crystal; symmetry; case; functional; isotropic ¹⁴N hyperfine coupling a [MHz]; axial ¹⁴N hyperfine coupling b (A∥ = a + 2b) [MHz]; quadrupole coupling eQVzz/h of ¹⁴N [MHz]; net spin on the atom (in its Voronoi cell) [electrons]
wurtzite AlN; P63mc; Ge on Al's site next to Hf on Al's site, charge -1, spin 1/2, about Cs symmetry, nucleus: N with 3 Al at 1.88 to 1.90 Å and 1 Ge at 2.00 Å, 4.11 Å from the atom with the most spin, mean of 2 alike; DD-PBE0 on HSE06 geometries; 15.7; 1.44; 1.43; 0.030